DFT results

Ga2BAs2Sb (Imm2), (100) surface, 7.8 Å film by HSE06 hybrid DFT => surface energy γ 0.70 J/m²
(100) CuFrF3 surface (I4/mcm), 9.9 Å slab by vdW-DF2 => surface energy γ 0.29 J/m²
(110) GaLiK2As2 surface (Cmce), 9.6 Å slab by GGA-PBEsol => surface energy γ 0.45 J/m²
(110) Fe5V4Nb surface (P4/mmm), 7.9 Å slab by GGA-PBEsol => surface energy γ 2.78 J/m²
(100) Fe3Mn2 surface (C2/m), 17.2 Å slab by GGA-PBEsol => surface energy γ 3.30 J/m²
Pt2NiCu5 (R3m), (11-20) surface, 3.9 Å film by GGA-PBEsol => surface energy γ 2.12 J/m²
Sc5Pt4Sn (P4/mmm), (110) surface, 9.2 Å film by r2SCAN+rVV10+SOC (remark: doubtful: it includes the strain energy of another functional's geometry) => surface energy γ 1.29 J/m²
(100) Al2InPd8 surface (C2/m), 12.9 Å slab by GGA-PBEsol => surface energy γ 1.87 J/m²
(100) AlScGe surface (P4/nmm), 15.4 Å slab by r2SCAN+SOC => surface energy γ 1.23 J/m²
(10-10) AlCu3La2 surface (P6_3/mmc), 9.6 Å slab by vdW-DF3-opt1 (remark: doubtful: it includes the strain energy of another functional's geometry) => surface energy γ 1.16 J/m²
LiCrGe2O6 (C2/c), (001) surface, 5.1 Å film by r2SCAN meta-GGA => surface energy γ 1.45 J/m²
(100) FeMnCaSi2 surface (I-4m2), 3.8 Å slab by HSE06 hybrid DFT (remark: doubtful: it includes the strain energy of another functional's geometry) => surface energy γ 1.23 J/m²